| compound | space group | system | functional | result |
|---|---|---|---|---|
| CuPt-ordered InP₀.₅As₀.₅ | - | -1% strain applied along the [0001] axis | PBEsol | lowest zone-centre optic mode frequency (negative when imaginary) 44.95 cm-1 |
| ZrP (zirconium monophosphide) | P6₃/mmc | lattice fixed to that of ZrAs | PBEsol | lowest zone-centre optic mode frequency (negative when imaginary) 92.90 cm-1 |
| CuAu-ordered InGaSb2 | P-4m2 | +3.6% shear strain between [100] and [001] | MACE-MPA-0 (machine-learned potential) | lowest zone-centre optic mode frequency (negative when imaginary) 49.20 cm-1 |
| ordered SnS₀.₅Se₀.₅ | P4/mmm | -0.8% strain applied along the [100] axis | PBEsol | lowest zone-centre optic mode frequency (negative when imaginary) -61.45 cm-1 |
| SiC (silicon carbide) | P-6m2 | -2% strain applied along the [1-100] axis | r2SCAN+rVV10 | lowest zone-centre optic mode frequency (negative when imaginary) 58.60 cm-1 |
| VSSe | - | sheet, +0.5% biaxial strain in its plane | PBE | lowest zone-centre optic mode frequency (negative when imaginary) 151.0 cm-1 |
| ordered InGa₀.₅Al₀.₅S₃ | R3 | - | SevenNet-l3i5 (machine-learned potential) | lowest zone-centre optic mode frequency (negative when imaginary) 63.93 cm-1 |
| rutile tin dioxide | - | - | r2SCAN | lowest zone-centre optic mode frequency (negative when imaginary) 117.8 cm-1 |
| intermetallic Fe₅Co₄Pd | P4/m | - | PET-OMat-S (machine-learned potential) | lowest zone-centre optic mode frequency (negative when imaginary) 96.29 cm-1 |
| CrF₂ (chromium(II) fluoride) | P2₁/c | - | CHGNet 0.3.0+D3(BJ) (machine-learned potential) | lowest zone-centre optic mode frequency (negative when imaginary) 82.73 cm-1 |
| CrCl₃ (chromium(III) chloride) | R-3 | lattice fixed to that of CrBr₃ | rVV10 | lowest zone-centre optic mode frequency (negative when imaginary) 95.40 cm-1 |
| potassium scandium iridium oxide KScIrO₄ | I4mm | - | SevenNet-l3i5 (machine-learned potential) | lowest zone-centre optic mode frequency (negative when imaginary) -203.9 cm-1 |
| intermetallic NaLiHg | P-6m2 | - | RPBE | lowest zone-centre optic mode frequency (negative when imaginary) -34.87 cm-1 |
| indium gold oxide InAuO | Cmme | - | PBE | lowest zone-centre optic mode frequency (negative when imaginary) -27.88 cm-1 |
| tantalum niobium nitride Ta₂NbN₃ | R32 | (10-10) in-plane biaxial strain of -1.6% | SevenNet-l3i5 (machine-learned potential) | lowest zone-centre optic mode frequency (negative when imaginary) 154.1 cm-1 |
| BaTiPt4 | F-43m | - | PET-OMat-S (machine-learned potential) | lowest zone-centre optic mode frequency (negative when imaginary) -82.02 cm-1 |
| SiC7 | P-43m | - | GFN1-xTB (tight binding) | lowest zone-centre optic mode frequency (negative when imaginary) 498.4 cm-1 |
| Sn₃CGe₂ | I-4m2 | - | PET-OMAD-S (machine-learned potential) | lowest zone-centre optic mode frequency (negative when imaginary) 44.67 cm-1 |
| Cd2STe | P3m1 | - | LDA | lowest zone-centre optic mode frequency (negative when imaginary) 31.10 cm-1 |
| Ca2Cl3Br | P-6m2 | - | PBEsol | lowest zone-centre optic mode frequency (negative when imaginary) 29.94 cm-1; average high-frequency dielectric constant 2.624 |
| Hg3SSeTe | P3m1 | - | Stillinger-Weber (force field) | lowest zone-centre optic mode frequency (negative when imaginary) 21.20 cm-1 |
| 2H-tungsten diselenide | - | - | vdW-DF-cx | lowest zone-centre optic mode frequency (negative when imaginary) 24.14 cm-1 |
| ZnGeSi2O7 | C2 | on the lattice of ZnSnSi2O7 | MACE-MPA-0 (machine-learned potential) | lowest zone-centre optic mode frequency (negative when imaginary) -46.19 cm-1 |
| Li3AgCl3Br | I4mm | - | PBE | lowest zone-centre optic mode frequency (negative when imaginary) 44.37 cm-1; average high-frequency dielectric constant 3.354 |